{"formula": "CaGe4O9", "sg": "C2, No. 5", "case": "(1 0 0) facet", "xc": "r2SCAN meta-GGA", "IP [eV]": 7.42}
{"formula": "Mg2Ni2Ta2O9", "sg": "P-3c1, No. 165", "case": "(0001) facet", "xc": "r2SCAN+U", "IP [eV]": 5.86}
{"formula": "LiSb3O8", "sg": "Immm, No. 71", "case": "(1 0 0) facet", "xc": "r2SCAN meta-GGA", "IP [eV]": 8.05}
{"formula": "La4Si4O13", "sg": "P21, No. 4", "case": "(1 0 0) facet", "xc": "r2SCAN meta-GGA", "IP [eV]": 4.20}